r2SCAN+U run on Bi2NiFeO6 (Pc) finished: largest atom-resolved magnetic moment = 3.50 μ_B, net magnetization = 0.00 T, lowest energy among non-FM spin configurations, referenced to FM = -12.5 meV per magnetic atom
DFT-PBE run on TaVOs2 (Fm-3m) finished: formation energy per atom = -0.19 eV/atom